LC-ωPBE-D3(BJ)/SMD//B3LYP-D4 with no outer waters gives the aqueous conversion of [Ba(NO3)(H2O)8]⁺ (capped square antiprismatic, singlet, ligand bound by 1 O) to [Ba(NO3)(H2O)7]⁺ (capped square antiprismatic, singlet, ligand bound by 2 O) (balanced by liquid water; ligand, in any protonation state: nitrate) (remark: not checked against measurements) a standard Gibbs energy difference (products − reactants) at 25 °C of -17.8 kJ/mol.
LC-ωPBE-D3(BJ)/SMD//B3LYP-D4 with no outer waters predicts that the aqueous conversion of [Cd(C6H6O7)(H2O)3] (distorted octahedral, singlet, ligand bound by 1 alcohol OH and 2 carboxyl O, protonated at carboxyl O and coordinated alcohol O) to [Cd(C6H6O7)(H2O)4] (octahedral, singlet, ligand bound by 2 carboxyl O, protonated at alcohol O and carboxyl O) (balanced by liquid water; ligand, in any protonation state: citrate) (remark: not checked against measurements) has a standard Gibbs energy difference (products − reactants) at 25 °C of 26.3 kJ/mol.
ωB97M-V/SMD//B3LYP-D4 with no outer waters predicts that the aqueous conversion of [V(C3H2O4)(H2O)4]⁺ (octahedral, triplet, ligand bound by 2 carboxyl O) to [V(C3H3O4)(OH)(H2O)3]⁺ (octahedral, triplet, ligand bound by 2 carboxyl O, protonated at carboxyl O) (balanced by liquid water; ligand, in any protonation state: malonate) (remark: not checked against measurements) has a standard Gibbs energy difference (products − reactants) at 25 °C of 17.1 kJ/mol.
r²SCAN-D4/SMD//B3LYP-D4 with no outer waters predicts that the aqueous conversion of [Hf(C6H5O3)(OH)3(H2O)] (distorted octahedral, singlet, ligand bound by 1 carbonyl O and 1 phenolic O) to [Hf(C6H5O3)(OH)3(H2O)2] (pentagonal bipyramidal, singlet, ligand bound by 1 carbonyl O and 1 phenolic O) (balanced by liquid water; ligand, in any protonation state: maltolate) (remark: not checked against measurements) has a standard Gibbs energy difference (products − reactants) at 25 °C of 23.1 kJ/mol.
ωB97M-V/SMD//B3LYP-D4 with no outer waters predicts that the aqueous conversion of [CuI2(H2O)3] (square pyramidal, doublet) to [CuI2(H2O)4] (octahedral, doublet) (balancing H2O in the liquid state) (remark: not checked against measurements) has a standard Gibbs energy difference (products − reactants) at 25 °C of 10.1 kJ/mol.
LC-ωPBE-D3(BJ)/SMD//B3LYP-D4 with no outer waters predicts that the aqueous conversion of [TiCl2(OH)2(H2O)2]⁻ (distorted octahedral, doublet) to [TiCl2(OH)2(H2O)]⁻ (trigonal bipyramidal, doublet) (balanced by liquid water) (remark: not checked against measurements) has a standard Gibbs energy difference (products − reactants) at 25 °C of -4.1 kJ/mol.
PBE0-D3(BJ)/SMD//B3LYP-D4 with no outer waters gives the aqueous conversion of [Cu(H2PO4)2(H2O)]⁻ (trigonal planar, singlet, ligand bound by 2 phosphoryl O, protonated at phosphoryl O ×4) to [Cu(H2PO4)2]⁻ (linear, singlet, ligand bound by 2 phosphoryl O, protonated at phosphoryl O ×4) (balanced by liquid water; ligand, in any protonation state: phosphate) (remark: not checked against measurements) a standard Gibbs energy difference (products − reactants) at 25 °C of 5.2 kJ/mol.
LC-ωPBE-D3(BJ)/SMD//B3LYP-D4 with no outer waters gives the aqueous conversion of [Ce(H3SiO4)2(H2O)6]²⁺ (dodecahedral, singlet, ligand bound by 2 O, protonated at O ×6) to [Ce(H3SiO4)2(H2O)5]²⁺ (capped octahedral, singlet, ligand bound by 2 O, protonated at O ×6) (balanced by liquid water; ligand, in any protonation state: silicate) (remark: not checked against measurements) a standard Gibbs energy difference (products − reactants) at 25 °C of 15.4 kJ/mol.
PBE0-D3(BJ)/SMD//B3LYP-D4 with no outer waters predicts that the aqueous conversion of [Mg(C3H2O4)(OH)(H2O)3]⁻ (octahedral, singlet, ligand bound by 2 carboxyl O) to [Mg(C3H2O4)(OH)(H2O)4]⁻ (octahedral, singlet, ligand bound by 1 carboxyl O) (balanced by liquid water; ligand, in any protonation state: malonate) (remark: not checked against measurements) has a standard Gibbs energy difference (products − reactants) at 25 °C of 14.7 kJ/mol.
r²SCAN-D4/SMD//B3LYP-D4 with no outer waters gives the aqueous conversion of [Sn(C2HO4)(H2O)3]⁺ (roughly square pyramidal, singlet, ligand bound by 2 carboxyl O, protonated at carboxyl O) to [Sn(C2HO4)(H2O)4]⁺ (pentagonal pyramidal, singlet, ligand bound by 2 carboxyl O, protonated at carboxyl O) (balanced by liquid water; ligand, in any protonation state: oxalate) (remark: not checked against measurements) a standard Gibbs energy difference (products − reactants) at 25 °C of 5.8 kJ/mol.
r²SCAN-D4/SMD//B3LYP-D4 with no outer waters predicts that the aqueous conversion of [Sc(H3SiO4)2(H2O)4]⁺ (octahedral, singlet, ligand bound by 2 O, protonated at O ×6) to [Sc(H3SiO4)2(H2O)5]⁺ (pentagonal bipyramidal, singlet, ligand bound by 2 O, protonated at O ×6) (balanced by liquid water; ligand, in any protonation state: silicate) (remark: not checked against measurements) has a standard Gibbs energy difference (products − reactants) at 25 °C of 14.1 kJ/mol.
ωB97M-V/SMD//B3LYP-D4 with no outer waters predicts that the aqueous conversion of [SnI(H2O)5]⁺ (pentagonal pyramidal, singlet) to [SnI(H2O)2]⁺ (trigonal pyramidal, singlet) (balanced by liquid water) (remark: not checked against measurements; a structure keeps a stray imaginary mode) has a standard Gibbs energy difference (products − reactants) at 25 °C of -13.2 kJ/mol.